{"formula": "Ba2Al6O11", "sg": "Pnnm", "case": "Ba migration by the interstitial mechanism, charge: 2, path: the easiest", "xc": "r2SCAN on a learned potential's paths", "migration barrier [eV]": 1.86}
{"formula": "BaHf2F11", "sg": "Ibam", "case": "(010) surface, ending in half a plane of BaF over 2 F", "xc": "r2SCAN", "tensile surface stress averaged over directions [N/m]": 0.1}